DFT results

According to HSEsol, RbTh₂P₃ in #194 has a cell volume per atom of 29.2 Å^3/atom. At the r2SCAN+U level, Mn₃₅Sb₂O₄₀ in #2 shows a formation energy of -1.94 eV atom⁻¹. According to HSE, NaBeN in #142 has a computed bandgap energy of 2.39 eV. At the r2SCAN+D4 level, P₂Te₃O₁₄ in #166 shows a density ρ of 4.31 g/cm3 and a signed distance to the hull of all other phases (positive above) of 47 meV per atom.